DFT results

## ordered K₀.₅Na₁.₅Se (space group P4̄m2)
DFT-LDA results
cell volume per atom: 27.3 Å3/atom

## A-type Y₂O₃, (0001) facet, film 5.9 angstroms in thickness
DFT (PBE) results
specific surface energy: 0.71 J/m^2
observed: Y2O3 (cubic, Ia-3): mean surface energy 1.66 J/m² (surface enthalpy)

## CdTeMoO₆ (space group P4̄2₁m), 2D sheet, thickness of 2 layers
DFT-LDA results
harmonic average of the effective mass of holes over crystal directions: 1.804 mₑ

## GeSiO4 (space group C2), neutral O vacancy (site 3 of 5), 36-atom cell
DFT (r2SCAN) results
mean outward relaxation of the nearest neighbours around the defect: -0.313 Å
maximum change in position of a host atom: 0.715 Å

## SrAlSi (space group P-6m2)
DFT (r2SCAN) results
unit-cell parameter a: 4.251 Å
c-axis length: 4.778 Å

## ordered Sc₀.₅Al₀.₅N (space group C2/m)
MACE-MPA-0 (machine-learned potential) results
enthalpy of formation: -1.53 eV atom⁻¹

## rock-salt YSb, (001) facet, film 15.3 angstroms in thickness
DFT (PBEsol) results
work function Φ: 4.23 eV

## ZrSnS₂Te₂ (space group P3m1), neutral zirconium vacancy (V(Zr)), 24-atom simulation cell, with respect to the elemental phases
PBE+D3(BJ) results
remark: doubtful: the cell, or its vacuum, may be too small for this result
formation energy: 4.95 eV